Relaxed structures from a DFT study of Cu on Au's site at the 1/2⟨110⟩ 60° dislocation in Au (Fm-3m)

They can include metastable forms and reference structures, such as a clean host or a free molecule. Learned potentials proposed many of the starting structures, and made any amorphous part.

The defect in the dipole's cell (Au629Cu), relaxed in PBEsol with the first 426 atoms held:
630
Lattice="43.9403 0 -0.7218 1.2405 28.2963 0.7132 0 0 8.6613" pbc="T T T"
Au 30.898 0.944 -0.379
Au 36.045 0.956 -0.277
Au 27.482 3.318 -0.309
Au 32.586 3.256 -0.284
Au 22.343 3.484 -0.265
Au 42.462 10.467 -0.264
Au 44.093 12.923 -0.321
Au 37.706 3.279 -0.156
Au 29.203 5.614 -0.243
Au 34.266 5.583 -0.192
Au 24.117 5.735 -0.234
Au 30.933 7.942 -0.177
Au 25.957 8.037 -0.189
Au 40.888 8.031 -0.162
Au 37.557 10.347 -0.157
Au 39.202 12.779 -0.186
Au 40.848 15.215 -0.201
Au 42.473 17.647 -0.219
Au 41.219 1.049 -0.068
Au 39.33 5.637 -0.109
Au 35.922 7.942 -0.146
Au 32.637 10.303 -0.128
Au 27.719 10.375 -0.126
Au 29.42 12.727 -0.066
Au 34.316 12.698 -0.105
Au 35.974 15.122 -0.09
Au 37.597 17.567 -0.061
Au 42.842 3.41 -0.025
Au 31.095 15.093 -0.016
Au 32.749 17.485 0.031
Au 39.181 20.022 -0.03
Au 34.386 19.933 0.081
Au 32.21 22.332 0.143
Au 37.485 22.38 0.122
Au 33.931 24.628 0.185
Au 3.418 10.666 0.269
Au 39.146 24.696 0.317
Au 30.442 26.945 0.264
Au 35.608 26.94 0.29
Au 1.867 8.208 0.388
Au 1.799 15.387 0.369
Au 40.818 26.998 0.543
Au 42.774 22.468 0.58
Au 0.494 5.775 0.713
Au 44.384 24.811 0.692
Au 2.457 1.239 0.805
Au 4.097 3.591 0.917
Au 33.466 0.942 1.093
Au 28.332 0.979 1.065
Au 7.662 1.351 1.085
Au 30.035 3.273 1.136
Au 35.143 3.259 1.212
Au 24.919 3.391 1.15
Au 19.751 3.582 1.217
Au 31.735 5.588 1.218
Au 26.666 5.664 1.198
Au 21.545 5.822 1.233
Au 5.761 5.899 1.224
Au 43.357 8.107 1.224
Au 40.011 10.398 1.245
Au 41.647 12.837 1.196
Au 43.294 15.285 1.17
Au 38.634 0.983 1.28
Au 9.334 3.659 1.262
Au 14.542 3.7 1.284
Au 36.798 5.597 1.295
Au 16.305 5.97 1.303
Au 33.429 7.931 1.283
Au 28.44 7.978 1.257
Au 38.409 7.977 1.301
Au 23.492 8.119 1.263
Au 18.646 8.322 1.307
Au 30.175 10.324 1.317
Au 35.1 10.313 1.308
Au 36.76 12.731 1.304
Au 38.409 15.168 1.304
Au 40.026 17.601 1.315
Au 41.597 20.023 1.274
Au 43.805 1.14 1.448
Au 40.27 3.332 1.357
Au 41.872 5.698 1.374
Au 11.007 5.981 1.366
Au 9.122 8.33 1.445
Au 13.89 8.419 1.369
Au 31.869 12.694 1.362
Au 33.537 15.089 1.395
Au 35.174 17.517 1.433
Au 10.721 10.801 1.496
Au 36.775 19.988 1.486
Au 4.005 22.616 1.545
Au 2.067 27.171 1.468
Au 5.866 10.718 1.619
Au 7.485 13.149 1.627
Au 9.132 15.587 1.625
Au 32.012 19.907 1.557
Au 7.477 20.34 1.625
Au 34.857 22.341 1.558
Au 31.326 24.63 1.641
Au 5.604 24.982 1.56
Au 7.237 27.334 1.633
Au 4.296 8.295 1.67
Au 4.246 15.476 1.737
Au 5.88 17.917 1.686
Au 2.531 20.204 1.712
Au 40.108 22.419 1.679
Au 36.535 24.66 1.654
Au 33.023 26.926 1.703
Au 0.971 10.565 1.813
Au 2.598 13.026 1.765
Au 0.98 17.745 1.847
Au 38.207 26.967 1.826
Au 41.772 24.726 1.986
Au 43.414 27.073 2.108
Au 1.488 3.501 2.22
Au 3.093 5.848 2.314
Au 5.052 1.319 2.366
Au 30.898 0.944 2.508
Au 36.045 0.956 2.61
Au 10.262 1.38 2.627
Au 27.482 3.318 2.578
Au 32.586 3.256 2.603
Au 22.343 3.484 2.622
Au 6.723 3.623 2.591
Au 29.203 5.614 2.644
Au 42.462 10.467 2.623
Au 44.093 12.923 2.566
Au 44.024 20.101 2.555
Au 37.706 3.279 2.731
Au 11.938 3.695 2.737
Au 17.148 3.66 2.698
Au 34.266 5.583 2.695
Au 24.117 5.735 2.653
Au 18.942 5.908 2.709
Au 30.933 7.942 2.711
Au 35.922 7.942 2.741
Au 25.957 8.037 2.698
Au 40.888 8.031 2.725
Au 21.054 8.219 2.725
Au 37.557 10.347 2.73
Au 39.202 12.779 2.701
Au 40.848 15.215 2.687
Au 42.473 17.647 2.668
Au 41.219 1.049 2.819
Au 39.33 5.637 2.779
Au 8.383 5.939 2.796
Au 13.651 5.997 2.784
Au 11.514 8.386 2.846
Au 16.263 8.397 2.781
Au 32.637 10.303 2.759
Au 27.719 10.375 2.761
Au 29.42 12.727 2.821
Au 34.316 12.698 2.782
Au 35.974 15.122 2.797
Au 37.597 17.567 2.826
Au 42.842 3.41 2.863
Au 13.146 10.839 2.897
Au 31.095 15.093 2.871
Au 32.749 17.485 2.918
Au 39.181 20.022 2.857
Au 1.439 22.538 2.922
Au 3.031 24.902 2.941
Au 6.713 8.3 2.967
Au 8.297 10.752 2.992
Au 9.92 13.196 3.019
Au 34.386 19.933 2.969
Au 32.21 22.332 3.03
Au 37.485 22.38 3.009
Au 6.548 22.679 3.028
Au 4.653 27.264 2.984
Au 5.044 13.1 3.134
Au 6.69 15.538 3.118
Au 8.333 17.971 3.086
Au 4.998 20.283 3.091
Au 33.931 24.628 3.072
Au 8.168 25.039 3.072
Au 3.418 10.666 3.156
Au 3.428 17.845 3.199
Au 39.146 24.696 3.204
Au 30.442 26.945 3.151
Au 35.608 26.94 3.177
Au 9.827 27.364 3.191
Au 1.867 8.208 3.275
Au 1.799 15.387 3.256
Au 40.818 26.998 3.43
Au 42.774 22.468 3.467
Au 0.494 5.775 3.6
Au 44.384 24.811 3.579
Au 2.457 1.239 3.692
Au 4.097 3.591 3.804
Au 33.466 0.942 3.98
Au 28.332 0.979 3.952
Au 7.662 1.351 3.972
Au 30.035 3.273 4.023
Au 24.919 3.391 4.037
Au 35.143 3.259 4.099
Au 19.751 3.582 4.104
Au 9.334 3.659 4.149
Au 31.735 5.588 4.105
Au 26.666 5.664 4.085
Au 21.545 5.822 4.12
Au 5.761 5.899 4.111
Au 28.44 7.978 4.144
Au 43.357 8.107 4.111
Au 40.011 10.398 4.132
Au 41.647 12.837 4.083
Au 43.294 15.285 4.057
Au 38.634 0.983 4.167
Au 40.27 3.332 4.244
Au 14.542 3.7 4.171
Au 36.798 5.597 4.182
Au 16.305 5.97 4.191
Au 33.429 7.931 4.17
Au 38.409 7.977 4.188
Au 23.492 8.119 4.15
Au 18.646 8.322 4.194
Au 30.175 10.324 4.204
Au 35.1 10.313 4.195
Au 31.869 12.694 4.249
Au 36.76 12.731 4.191
Au 38.409 15.168 4.191
Au 40.026 17.601 4.202
Au 41.597 20.023 4.161
Au 43.805 1.14 4.335
Au 41.872 5.698 4.261
Au 11.007 5.981 4.253
Au 9.122 8.33 4.332
Au 13.89 8.419 4.257
Au 33.537 15.089 4.282
Au 35.174 17.517 4.32
Au 10.721 10.801 4.383
Au 32.012 19.907 4.444
Au 36.775 19.988 4.373
Au 34.857 22.341 4.445
Au 4.005 22.616 4.433
Au 5.604 24.982 4.447
Au 2.067 27.171 4.355
Au 5.866 10.718 4.506
Au 7.485 13.149 4.514
Au 9.132 15.587 4.512
Au 7.477 20.34 4.512
Au 31.326 24.63 4.528
Au 36.535 24.66 4.541
Au 7.237 27.334 4.52
Au 4.296 8.295 4.557
Au 4.246 15.476 4.624
Au 5.88 17.917 4.573
Au 2.531 20.204 4.599
Au 40.108 22.419 4.566
Au 33.023 26.926 4.59
Au 0.971 10.565 4.7
Au 2.598 13.026 4.652
Au 0.98 17.745 4.734
Au 38.207 26.968 4.713
Au 41.772 24.726 4.873
Au 43.414 27.073 4.996
Au 1.488 3.501 5.107
Au 3.093 5.848 5.201
Au 5.052 1.319 5.253
Au 30.898 0.944 5.395
Au 44.024 20.101 5.442
Au 36.045 0.956 5.497
Au 10.262 1.38 5.514
Au 27.482 3.318 5.465
Au 32.586 3.256 5.49
Au 22.343 3.484 5.51
Au 6.723 3.623 5.478
Au 29.203 5.614 5.531
Au 24.117 5.735 5.54
Au 42.462 10.467 5.51
Au 44.093 12.923 5.453
Au 37.706 3.279 5.618
Au 11.938 3.695 5.624
Au 17.148 3.66 5.586
Au 34.266 5.583 5.582
Au 18.942 5.908 5.596
Au 30.933 7.942 5.598
Au 35.922 7.942 5.628
Au 25.957 8.037 5.586
Au 40.888 8.031 5.612
Au 21.054 8.219 5.612
Au 32.637 10.303 5.647
Au 37.557 10.347 5.617
Au 27.719 10.375 5.648
Au 39.202 12.779 5.588
Au 40.848 15.215 5.574
Au 42.473 17.647 5.555
Au 41.219 1.049 5.706
Au 39.33 5.637 5.666
Au 8.383 5.94 5.683
Au 13.651 5.997 5.671
Au 11.514 8.386 5.733
Au 16.263 8.397 5.668
Au 29.42 12.727 5.709
Au 34.316 12.698 5.669
Au 35.974 15.122 5.685
Au 37.597 17.567 5.713
Au 39.181 20.022 5.744
Au 42.842 3.41 5.75
Au 13.145 10.839 5.784
Au 31.095 15.093 5.758
Au 32.749 17.485 5.805
Au 1.439 22.538 5.809
Au 3.031 24.902 5.828
Au 6.713 8.3 5.855
Au 8.297 10.752 5.879
Au 9.92 13.196 5.906
Au 34.386 19.933 5.856
Au 32.21 22.332 5.917
Au 37.485 22.38 5.896
Au 6.548 22.679 5.916
Au 4.653 27.264 5.871
Au 3.418 10.666 6.043
Au 5.044 13.1 6.021
Au 6.69 15.538 6.005
Au 8.333 17.971 5.973
Au 4.998 20.283 5.978
Au 33.931 24.628 5.959
Au 8.168 25.039 5.959
Au 30.442 26.945 6.038
Au 1.799 15.387 6.143
Au 3.428 17.845 6.086
Au 39.146 24.696 6.091
Au 35.608 26.94 6.064
Au 9.827 27.364 6.078
Au 1.867 8.208 6.162
Au 40.818 26.998 6.317
Au 42.774 22.468 6.354
Au 0.494 5.775 6.487
Au 44.384 24.811 6.466
Au 2.457 1.239 6.579
Au 4.097 3.591 6.692
Au 28.332 0.979 6.839
Au 33.466 0.942 6.867
Au 7.662 1.351 6.859
Au 30.035 3.273 6.91
Au 24.919 3.391 6.925
Au 43.294 15.285 6.944
Au 35.143 3.259 6.987
Au 19.751 3.582 6.991
Au 9.334 3.659 7.037
Au 31.735 5.588 6.992
Au 26.666 5.664 6.973
Au 21.545 5.822 7.007
Au 5.761 5.899 6.998
Au 28.44 7.978 7.031
Au 23.492 8.119 7.038
Au 43.357 8.107 6.999
Au 40.011 10.398 7.019
Au 41.647 12.837 6.971
Au 41.597 20.023 7.048
Au 38.634 0.983 7.053
Au 40.27 3.332 7.131
Au 14.542 3.7 7.058
Au 36.798 5.597 7.069
Au 41.872 5.698 7.149
Au 11.007 5.981 7.14
Au 16.305 5.97 7.078
Au 33.429 7.931 7.057
Au 38.409 7.977 7.075
Au 18.646 8.322 7.081
Au 13.89 8.419 7.144
Au 30.175 10.324 7.091
Au 35.1 10.313 7.083
Au 31.869 12.694 7.136
Au 36.76 12.731 7.079
Au 38.409 15.168 7.079
Au 40.026 17.601 7.09
Au 43.805 1.14 7.223
Au 9.122 8.33 7.219
Au 33.537 15.089 7.17
Au 35.174 17.517 7.208
Au 2.067 27.171 7.242
Au 10.721 10.801 7.27
Au 32.012 19.907 7.332
Au 36.775 19.988 7.26
Au 34.857 22.341 7.333
Au 4.005 22.616 7.32
Au 5.604 24.982 7.334
Au 4.296 8.295 7.444
Au 5.866 10.718 7.393
Au 7.485 13.149 7.402
Au 9.132 15.587 7.399
Au 7.477 20.34 7.399
Au 31.326 24.63 7.415
Au 36.535 24.66 7.429
Au 7.237 27.334 7.407
Au 2.598 13.026 7.539
Au 4.246 15.476 7.511
Au 5.88 17.917 7.461
Au 2.531 20.204 7.486
Au 40.108 22.419 7.454
Au 33.023 26.926 7.478
Au 0.971 10.565 7.586
Au 0.98 17.745 7.621
Au 38.207 26.967 7.601
Au 41.772 24.726 7.76
Au 43.414 27.073 7.883
Au 1.488 3.502 7.994
Au 5.052 1.319 8.14
Au 3.093 5.848 8.088
Au 44.024 20.101 8.33
Au 10.262 1.38 8.401
Au 6.723 3.623 8.365
Au 11.938 3.695 8.511
Au 17.148 3.66 8.472
Au 18.942 5.908 8.483
Au 21.054 8.219 8.499
Au 8.383 5.939 8.569
Au 13.651 5.997 8.558
Au 11.514 8.386 8.62
Au 16.263 8.397 8.555
Au 6.713 8.3 8.741
Au 13.146 10.839 8.671
Au 1.439 22.538 8.695
Au 3.031 24.902 8.715
Au 8.297 10.752 8.766
Au 9.92 13.196 8.793
Au 6.548 22.679 8.802
Au 8.168 25.039 8.846
Au 4.653 27.264 8.757
Au 5.044 13.1 8.908
Au 6.69 15.538 8.892
Au 8.333 17.971 8.86
Au 4.998 20.283 8.865
Au 3.428 17.845 8.973
Au 9.827 27.364 8.965
Au 25.761 1.047 -0.359
Au 20.596 1.244 -0.286
Au 24.539 12.894 -0.037
Au 26.214 15.231 0.035
Au 21.349 15.469 0.075
Au 27.894 17.573 0.1
Au 23.053 17.789 0.147
Au 29.633 19.94 0.147
Au 24.821 20.126 0.204
Cu 19.933 20.301 0.223
Au 26.919 22.431 0.22
Au 28.717 24.677 0.23
Au 21.729 22.58 0.271
Au 23.519 24.854 0.304
Au 25.269 27.096 0.326
Au 20.109 27.287 0.397
Au 23.181 1.142 1.117
Au 18.012 1.332 1.193
Au 12.85 1.398 1.217
Au 25.274 10.454 1.323
Au 20.419 10.673 1.357
Au 15.574 10.833 1.417
Au 26.976 12.797 1.392
Au 22.107 13.013 1.425
Au 12.358 13.236 1.534
Au 17.242 13.204 1.472
Au 28.652 15.143 1.456
Au 23.782 15.343 1.502
Au 18.92 15.567 1.531
Au 30.32 17.503 1.512
Au 14.026 15.638 1.565
Au 25.472 17.679 1.573
Au 20.608 17.949 1.578
Au 10.793 18.01 1.618
Au 15.725 18.016 1.605
Au 27.241 20.021 1.622
Au 22.349 20.222 1.641
Au 12.465 20.395 1.637
Au 17.499 20.358 1.632
Au 29.555 22.365 1.626
Au 9.083 22.723 1.625
Au 24.313 22.517 1.692
Au 19.233 22.629 1.694
Au 14.151 22.737 1.701
Au 26.113 24.758 1.71
Au 10.734 25.062 1.704
Au 27.856 27.004 1.733
Au 20.951 24.94 1.774
Au 15.848 25.053 1.785
Au 22.684 27.198 1.808
Au 12.409 27.38 1.824
Au 17.544 27.349 1.859
Au 25.761 1.048 2.528
Au 20.597 1.245 2.601
Au 15.431 1.385 2.66
Au 22.842 10.558 2.779
Au 17.998 10.773 2.828
Au 24.538 12.895 2.851
Au 19.678 13.124 2.889
Au 14.799 13.239 2.944
Au 26.214 15.231 2.924
Au 21.349 15.47 2.959
Au 11.577 15.625 3.033
Au 16.473 15.61 2.99
Au 27.894 17.573 2.988
Au 23.041 17.799 3.03
Au 29.634 19.939 3.033
Au 13.257 18.025 3.051
Au 18.173 17.964 3.051
Au 24.822 20.127 3.088
Au 19.93 20.296 3.074
Au 9.965 20.378 3.068
Au 14.97 20.388 3.092
Au 26.92 22.432 3.106
Au 11.617 22.74 3.111
Au 28.718 24.677 3.117
Au 21.762 22.603 3.16
Au 16.693 22.708 3.155
Au 23.528 24.859 3.191
Au 18.4 25.006 3.23
Au 13.294 25.067 3.202
Au 25.271 27.097 3.212
Au 20.109 27.289 3.283
Au 14.98 27.38 3.299
Au 23.182 1.142 4.005
Au 18.012 1.331 4.081
Au 12.85 1.399 4.104
Au 25.273 10.454 4.211
Au 20.419 10.672 4.244
Au 15.573 10.831 4.304
Au 26.976 12.796 4.279
Au 22.108 13.01 4.312
Au 28.652 15.142 4.343
Au 12.357 13.235 4.421
Au 17.241 13.198 4.359
Au 23.78 15.347 4.387
Au 18.917 15.548 4.421
Au 30.321 17.503 4.399
Au 14.024 15.636 4.452
Au 25.467 17.682 4.458
Au 20.615 17.9 4.49
Au 10.793 18.01 4.505
Au 15.717 18.011 4.494
Au 27.243 20.022 4.509
Au 12.462 20.394 4.524
Au 17.461 20.355 4.546
Au 29.554 22.364 4.513
Au 9.082 22.722 4.511
Au 22.383 20.223 4.552
Au 24.327 22.519 4.582
Au 14.155 22.735 4.586
Au 19.221 22.659 4.608
Au 26.118 24.762 4.598
Au 10.733 25.063 4.591
Au 27.858 27.006 4.621
Au 20.953 24.947 4.661
Au 15.85 25.049 4.67
Au 22.687 27.199 4.696
Au 17.543 27.35 4.747
Au 12.409 27.381 4.711
Au 25.761 1.048 5.416
Au 20.596 1.244 5.488
Au 15.431 1.385 5.548
Au 22.842 10.557 5.667
Au 17.998 10.772 5.715
Au 24.538 12.896 5.737
Au 19.677 13.119 5.779
Au 14.799 13.238 5.831
Au 26.214 15.232 5.809
Au 21.35 15.461 5.85
Au 11.576 15.626 5.921
Au 16.473 15.61 5.88
Au 27.894 17.574 5.873
Au 23.041 17.798 5.926
Au 13.257 18.026 5.94
Au 18.173 17.964 5.935
Au 29.634 19.94 5.922
Au 24.822 20.126 5.982
Au 19.931 20.302 6.035
Au 9.966 20.379 5.956
Au 14.967 20.388 5.983
Au 26.92 22.433 5.995
Au 21.762 22.603 6.044
Au 11.617 22.74 5.997
Au 28.718 24.677 6.005
Au 16.692 22.708 6.052
Au 23.527 24.859 6.079
Au 18.402 24.998 6.123
Au 13.294 25.067 6.087
Au 25.271 27.097 6.1
Au 20.108 27.286 6.172
Au 14.979 27.381 6.185
Au 23.182 1.142 6.892
Au 18.012 1.331 6.968
Au 12.849 1.398 6.991
Au 25.274 10.455 7.097
Au 20.419 10.671 7.132
Au 15.573 10.832 7.191
Au 26.976 12.797 7.166
Au 22.108 13.011 7.2
Au 17.242 13.202 7.247
Au 28.652 15.143 7.229
Au 12.358 13.236 7.308
Au 23.781 15.343 7.274
Au 14.026 15.638 7.34
Au 18.919 15.561 7.311
Au 30.32 17.504 7.286
Au 25.473 17.678 7.343
Au 20.609 17.931 7.398
Au 10.792 18.011 7.393
Au 15.725 18.016 7.384
Au 27.242 20.021 7.395
Au 12.465 20.396 7.411
Au 29.555 22.364 7.401
Au 9.082 22.723 7.398
Au 22.348 20.224 7.467
Au 17.492 20.356 7.456
Au 24.314 22.517 7.472
Au 19.233 22.616 7.523
Au 14.152 22.737 7.472
Au 26.113 24.759 7.486
Au 20.949 24.938 7.55
Au 10.734 25.063 7.478
Au 27.856 27.005 7.508
Au 15.847 25.053 7.556
Au 22.684 27.197 7.583
Au 17.545 27.347 7.633
Au 12.409 27.38 7.598
Au 15.431 1.384 8.434
Au 22.842 10.558 8.554
Au 17.998 10.773 8.603
Au 19.677 13.124 8.665
Au 14.799 13.24 8.718
Au 11.577 15.626 8.808
Au 16.476 15.618 8.766
Au 13.258 18.026 8.826
Au 18.193 18 8.826
Au 9.966 20.379 8.843
Au 14.971 20.389 8.87
Au 11.617 22.74 8.884
Au 16.681 22.718 8.935
Au 18.402 25.001 9.005
Au 13.294 25.067 8.975
Au 14.979 27.381 9.073

The defect in the perfect supercell (Au242Cu), relaxed in PBEsol with the first 39 atoms held:
243
Lattice="22.5026 0 1.4436 12.5015 21.2157 1.4436 0 0 8.6613" pbc="T T T"
Au 7.501 7.072 1.444
Au 9.168 9.429 1.444
Au 8.334 4.715 2.887
Au 10.001 7.072 2.887
Au 6.667 9.429 2.887
Au 11.668 9.429 2.887
Au 18.336 11.787 2.887
Au 23.336 11.787 2.887
Au 20.002 14.144 2.887
Au 21.669 16.501 2.887
Au 7.501 7.072 4.331
Au 9.168 9.429 4.331
Au 20.836 11.787 4.331
Au 25.836 11.787 4.331
Au 22.503 14.144 4.331
Au 8.334 4.715 5.774
Au 10.001 7.072 5.774
Au 6.667 9.429 5.774
Au 11.668 9.429 5.774
Au 18.336 11.787 5.774
Au 23.336 11.787 5.774
Au 20.002 14.144 5.774
Au 21.669 16.501 5.774
Au 7.501 7.072 7.218
Au 9.168 9.429 7.218
Au 20.836 11.787 7.218
Au 25.836 11.787 7.218
Au 22.503 14.144 7.218
Au 8.334 4.715 8.661
Au 10.001 7.072 8.661
Au 6.667 9.429 8.661
Au 11.668 9.429 8.661
Au 18.336 11.787 8.661
Au 23.336 11.787 8.661
Au 20.002 14.144 8.661
Au 21.669 16.501 8.661
Au 20.836 11.787 10.105
Au 25.836 11.787 10.105
Au 22.503 14.144 10.105
Au 2.485 0.001 1.442
Au 7.499 0 1.443
Au 12.509 0.001 1.444
Au 17.547 0.001 1.421
Au 19.186 2.312 1.42
Au 4.161 2.355 1.443
Au 9.167 2.357 1.444
Au 14.174 2.355 1.445
Au 5.832 4.713 1.444
Au 10.836 4.713 1.444
Au 15.84 4.71 1.445
Au 12.503 7.07 1.444
Au 17.505 7.064 1.444
Au 14.169 9.429 1.444
Au 10.835 11.79 1.443
Au 15.835 11.787 1.443
Au 12.498 14.153 1.443
Au 14.163 16.506 1.444
Au 20.002 0 2.846
Au 4.996 0 2.888
Au 10.002 0.001 2.888
Au 15.016 0 2.885
Au 16.683 2.348 2.882
Au 1.665 2.355 2.888
Au 6.664 2.356 2.888
Au 11.671 2.356 2.888
Au 21.668 2.356 2.89
Au 3.332 4.714 2.888
Au 13.339 4.712 2.888
Au 18.342 4.7 2.885
Au 23.335 4.713 2.887
Au 5 7.071 2.888
Au 15.004 7.069 2.888
Au 20.002 7.065 2.887
Au 25.002 7.071 2.888
Au 16.67 9.427 2.887
Au 21.668 9.427 2.887
Au 26.669 9.43 2.887
Au 8.335 11.789 2.887
Au 13.334 11.789 2.886
Au 28.338 11.789 2.887
Au 14.999 14.147 2.887
Au 25.005 14.146 2.887
Au 10.001 14.151 2.885
Au 30.006 14.15 2.886
Au 11.662 16.516 2.884
Au 16.664 16.505 2.888
Au 26.675 16.506 2.887
Au 31.672 16.517 2.883
Au 13.32 18.869 2.882
Au 18.332 18.86 2.888
Au 23.339 18.86 2.887
Au 28.351 18.866 2.884
Au 33.321 18.903 2.864
Au 2.485 0.001 4.334
Au 7.5 0 4.332
Au 12.506 0 4.331
Au 17.517 -0.001 4.33
Au 22.488 0.002 4.331
Au 19.176 2.344 4.331
Au 4.161 2.355 4.333
Au 9.167 2.357 4.331
Au 14.179 2.353 4.331
Au 5.832 4.713 4.332
Au 10.836 4.713 4.331
Au 15.843 4.707 4.331
Au 20.835 4.711 4.332
Au 12.503 7.07 4.331
Au 17.504 7.066 4.331
Au 22.502 7.07 4.332
Au 14.169 9.43 4.331
Au 19.169 9.426 4.331
Au 24.168 9.429 4.331
Au 10.834 11.79 4.33
Au 15.835 11.786 4.33
Au 12.499 14.15 4.33
Au 17.5 14.146 4.33
Au 27.504 14.146 4.33
Au 14.16 16.51 4.33
Au 19.167 16.503 4.33
Au 24.171 16.503 4.33
Au 29.172 16.504 4.329
Au 15.825 18.864 4.331
Au 20.837 18.859 4.331
Au 25.843 18.861 4.33
Au 30.837 18.86 4.332
Au 4.993 0 5.775
Au 10.003 0 5.776
Au 15.017 0 5.777
Au 20.002 0.001 5.812
Au 16.683 2.347 5.779
Au 1.653 2.351 5.778
Au 6.664 2.356 5.776
Au 11.671 2.356 5.774
Au 21.669 2.357 5.773
Au 3.329 4.711 5.776
Au 13.339 4.712 5.773
Au 18.342 4.7 5.777
Au 23.335 4.713 5.777
Au 4.999 7.07 5.775
Au 15.004 7.069 5.774
Au 20.002 7.065 5.777
Au 25.002 7.071 5.776
Au 16.67 9.427 5.775
Au 21.668 9.427 5.775
Au 26.669 9.429 5.775
Au 8.335 11.789 5.775
Au 13.334 11.789 5.774
Au 28.337 11.787 5.774
Au 14.999 14.147 5.773
Au 25.004 14.146 5.775
Au 30.004 14.146 5.774
Au 10.001 14.151 5.775
Au 11.662 16.516 5.776
Au 16.664 16.505 5.773
Au 26.672 16.503 5.774
Au 31.671 16.505 5.774
Au 13.32 18.869 5.778
Au 18.332 18.86 5.774
Au 23.34 18.86 5.775
Au 28.339 18.861 5.775
Au 33.33 18.872 5.773
Au 2.483 0 7.218
Au 7.498 0 7.219
Au 12.51 0 7.218
Au 17.549 0.001 7.24
Au 22.457 0.002 7.24
Au 19.186 2.313 7.24
Au 4.159 2.354 7.219
Au 9.168 2.357 7.218
Au 14.173 2.355 7.216
Au 5.831 4.713 7.218
Au 10.836 4.713 7.218
Au 15.84 4.71 7.216
Au 20.834 4.699 7.222
Au 12.503 7.07 7.218
Au 17.505 7.063 7.219
Au 22.5 7.066 7.22
Au 14.169 9.429 7.218
Au 19.169 9.426 7.219
Au 24.167 9.427 7.218
Au 10.835 11.79 7.218
Au 15.834 11.787 7.217
Au 17.5 14.146 7.217
Au 27.504 14.145 7.218
Au 12.498 14.153 7.217
Au 14.163 16.506 7.216
Au 19.167 16.503 7.217
Au 24.171 16.504 7.218
Au 29.172 16.504 7.219
Au 15.83 18.862 7.216
Au 20.836 18.859 7.218
Au 25.843 18.861 7.22
Au 30.838 18.861 7.215
Au 4.992 0 8.662
Au 10.004 0 8.662
Au 15.019 0.001 8.662
Cu 20.002 0 8.66
Au 21.639 2.314 8.662
Au 1.653 2.351 8.66
Au 6.665 2.357 8.662
Au 11.671 2.356 8.662
Au 16.671 2.356 8.661
Au 3.329 4.711 8.662
Au 13.338 4.712 8.661
Au 18.341 4.697 8.662
Au 23.328 4.704 8.663
Au 4.999 7.07 8.662
Au 15.004 7.069 8.662
Au 20.002 7.063 8.662
Au 25.001 7.07 8.662
Au 16.67 9.426 8.661
Au 21.668 9.426 8.662
Au 26.669 9.43 8.662
Au 8.335 11.79 8.661
Au 13.334 11.79 8.661
Au 28.338 11.789 8.662
Au 14.999 14.147 8.661
Au 25.005 14.147 8.662
Au 10.001 14.153 8.661
Au 30.006 14.151 8.662
Au 11.662 16.52 8.66
Au 16.665 16.504 8.661
Au 26.675 16.506 8.662
Au 31.672 16.519 8.664
Au 13.332 18.861 8.661
Au 18.333 18.86 8.662
Au 23.339 18.86 8.662
Au 28.351 18.866 8.664
Au 33.321 18.905 8.683
Au 22.456 0.001 10.083
Au 20.834 4.698 10.103
Au 22.5 7.066 10.105
Au 19.169 9.426 10.105
Au 24.168 9.427 10.105
Au 17.5 14.146 10.105
Au 27.506 14.147 10.105
Au 19.167 16.503 10.105
Au 24.172 16.504 10.105
Au 29.178 16.513 10.105
Au 15.83 18.862 10.106
Au 20.836 18.859 10.105
Au 25.844 18.862 10.105
Au 30.867 18.904 10.105
